| formula | space group | system | method | result |
|---|---|---|---|---|
| As₂HfZn | R3̄m | - | DFT-PBEsol | lowest zone-center optical phonon frequency (negative if imaginary) 67.60 cm^-1 |
| MoNZr | P4/nmm | - | optB88-vdW | lowest zone-center optical phonon frequency (negative if imaginary) 127.8 cm^-1 |
| WSi | P4/nmm | - | DFT-PBEsol | lowest zone-center optical phonon frequency (negative if imaginary) 171.4 cm^-1 |
| ZrMo5Ge2 | P-4m2 | - | DFT-PBEsol | lowest zone-center optical phonon frequency (negative if imaginary) 137.2 cm^-1; ab-plane electron-phonon resistivity at 300 K 25.22 uOhm cm; ρ_ph(300 K) along c 33.54 uOhm cm; total EPC strength λ 0.463; 300 K electron mean free path 5.011 nm |
| BaSe₆SrY₂ | Cm | - | DFT-r2SCAN | lowest zone-center optical phonon frequency (negative if imaginary) 51.36 cm^-1; orientationally averaged electronic relative permittivity ε_r,∞ 5.760; n_avg (long-wavelength limit, mean over directions) 2.400 |
| O₈Si₃Ti | Pmmm | - | DFT-r2SCAN | lowest zone-center optical phonon frequency (negative if imaginary) 152.1 cm^-1; directionally averaged lattice thermal conductivity κ_L at 300 K 28.09 W m⁻¹ K⁻¹; directionally averaged lattice thermal conductivity at 300 K without isotope scattering 28.36 W m⁻¹ K⁻¹ |
| Ge₄W₃ | I4/mmm | - | SevenNet-0 (machine-learned potential) | lowest zone-center optical phonon frequency (negative if imaginary) 25.18 cm^-1 |
| Rh3Pd3Zn3InGa2 | Cmm2 | at 2 GPa | DFT-r2SCAN | lowest zone-center optical phonon frequency (negative if imaginary) 64.01 cm^-1 |